First-principles data

[HSE06] Pu2RuOsB8 [Amm2, no. 38] (remark: not the ground state; doubtful: it includes the strain energy of another functional's geometry): energy of mixing from PuOsB4 and PuRuB4 in the Cmmm structure = -1.322 meV/atom